DFT results

## metallic silver [Fm-3m], point defect F_i, p(HF) = p(H2) = 1 bar, assuming no compound formation
RPBE on rescaled r²SCAN geometries results
remark: not checked against measurements
log10 of the solubility in F atoms per host atom (100 °C): -28.7
log10 of the solubility in F atoms per host atom (400 °C): -17.9
log10 of the solubility in F atoms per host atom (800 °C): -12.8